At the GGA-PBEsol level, a Mo atom occupying an In lattice site in InAs (q = +1, 2 unpaired spins) (remark: the host's gap nearly or wholly closes in this functional) shows a Mo self-force constant (same in all directions) of 14.2 eV/Å².
According to GGA-PBEsol, a Mo atom occupying an Al lattice site in AlN (q = -1, 4 unpaired spins) (remark: rough, as an atom is too loosely held to be harmonic; rough, as its distortion may be an artifact of one k-point) has a Mo self-force constant along the softest principal axis of 8.7 eV/Å², a Mo self-force constant in the principal direction of intermediate stiffness of 11.8 eV/Å² and an on-site spring constant k_max of molybdenum in the direction of greatest stiffness of 18.3 eV/Å².